Computed values

1. c-In₂O₃, defect pair of Ga replacing In and F in an interstitial position, charge 0, spin 1/2, on the In site with 6 O at a mean 2.18 Å, about C1 symmetry, nucleus: In with 6 O at 2.12 to 2.32 Å, 2.32 Å from the atom with the most spin: DD-PBE0 on HSE06 geometries (remark: the isotropic part lacks core polarization) isotropic ¹¹⁵In hyperfine coupling a -49.5 MHz, axial ¹¹⁵In hyperfine coupling b (A∥ = a + 2b) -1.92 MHz
2. GeTe in R3m, polar rhombohedral structure, in biaxial tension in (0001), equal strains in the plane, free along its normal: PBEsol mean in-plane true stress (at 0.8% biaxial strain) 0.80 GPa, mean in-plane true stress (at 2% biaxial strain) 1.89 GPa
3. AlN in the wurtzite structure with 12.5% Mg and 12.5% Zr cation substitution in the form of all-dopant cation columns along the c direction, homogeneous ferroelectric switching via the layered hexagonal (h-BN-like) state, Al₃₆Mg₆Zr₆N₄₈ supercell, zero external stress: r²SCAN+rVV10 mean travel of the anions relative to the cations 1.087 Å, effective charge of an anion over its travel -2.95 e
4. reaction Al(C2H5)3* → Al(C2H5)2* + C2H5* on Al-terminated θ-CuAl2(001) precovered with 1.1 iPr-amd per nm², 1.83 nm² cell, iPr-amd: N,N'-diisopropylacetamidinate: r²SCAN+rVV10//rev-vdW-DF2 (remark: the same calculation in rev-vdW-DF2 missed its lab check on clean surfaces' barriers; no saddle was found on the path) energy of the proposed path's top relative to the gas-phase reactant -1.08 eV
5. (2×2)-O/Ru(0001), 0.25 ML in hcp hollow sites, band of the Ru-O stretch of O bonded to Ru and W (one mode per cell) at the reacting site after the step WF6 → WF5* + F*, slab model with a cell area of 1.0 nm²: PBEsol (remark: not checked against measurements; the product may have lower forms) infrared intensity (per cell, field normal to the surface) 2.3 km/mol
6. α-cristobalite SiO₂(101) surface with 4.9 single silanol groups per nm², band of the O-H stretch of weakly hydrogen-bonded OH bonded to Mo and Si (one mode per cell) at the reacting site after the step O-MoOCl3* + H → O-MoOCl2* + HCl (earlier: MoOCl4 binds at O-H and loses Cl as HCl), slab model with a cell area of 1.6 nm²: PBEsol (remark: the product may have lower forms) mean length of the stretching bonds 0.989 Å
7. wet-chemical oxidation of the Ge-Si bond in SiGe (GeH₃-SiH₃ cluster) by F⁻-containing aqueous H₂O₂, multi-step oxidation pathway, 3 extra explicit waters, 1 mol L⁻¹ pre-associated etchant: ωB97M-V/SMD//B3LYP-D4 (remark: this method missed its lab check; no saddle was found, so a constrained structure stands in for it; in ωB97M-V/SMD it lies below a neighboring minimum, so is no barrier from that side) Gibbs energy of the third transition state relative to the separated reactants (Si-O forms, 25 °C) 50.1 kJ/mol
8. interstitial Nb in amorphous TaC, relaxed from the largest voids, site-averaged: PBEsol on r²SCAN geometries (remark: not checked against measurements; a learned potential made the glass; an estimate, as the glass settled further at some sites; the glass settled further at some sites) solution energy (against bulk Nb) -1.80 eV
9. freestanding HfO₂ membrane with (001) faces and 6 cation layers, derived from the tetragonal P42/nmc polymorph, indices w.r.t. 3.6×3.6×5.2 Å cell, O swapped for 2 F on both sides, 1× per side per 25 Å²: r²SCAN+rVV10 (remark: not checked against measurements; the film left that phase as it relaxed, and what it became depends on the search) excess stress per face along the cell's 5.04 Å edge (positive if tensile) -4.84 N/m, excess stress per face perpendicular to the cell's 5.04 Å edge (positive if tensile) -5.85 N/m, magnitude of the shear excess stress per face along the cell's 5.04 Å edge 1.38 N/m
10. bare GaAs(110) with an in-plane strain of −3.0%, neutral In atom on Ga's site, 1.27 nm² simulation cell: rev-vdW-DF2//r²SCAN+rVV10 (remark: r2SCAN+rVV10 missed its lab check) segregation energy from the sixth atomic layer to the top atomic layer (negative if favourable) -0.27 eV, segregation energy from the sixth atomic layer to the second atomic layer (negative if favourable) -0.18 eV, segregation energy from the sixth atomic layer to the third atomic layer (negative if favourable) 0.00 eV, segregation energy from the sixth atomic layer to the fourth atomic layer (negative if favourable) -0.02 eV
11. N diffusion along the coincidence interface of Mo(110) with N-terminated TiN(111), 14:13 supercell match, relative rotation 0.8°, with the strain (0.2% and -2.7%) applied to TiN: PBEsol (remark: the same calculation in r2SCAN missed its lab check; an idealized interface) energy of the substitutional N above the most stable state of N there 1.28 eV, energy of the interstitial N above the most stable state of N there 0.00 eV
12. am-Ga₂O₃, O atom (bonded to 3 Ga; 2.55 Å from the defect) at an O vacancy holding one H (charge +1; as H on metal; the missing O was bonded to 3 Ga; nearest metals Ga at 1.9 Å, Ga at 2.2 Å, Ga at 2.6 Å, Ga at 2.7 Å and Ga at 2.9 Å): r2SCAN (remark: not checked against measurements; a learned potential made the glass; without the cell's charged background, about 0.2 eV higher per unit of positive charge; with the core hole its sign may differ) initial-state O 1s binding-energy shift (relative to its element's mean in the defect-free film) 0.71 eV, initial-state O 1s binding-energy shift (relative to the same atom without the defect) 0.12 eV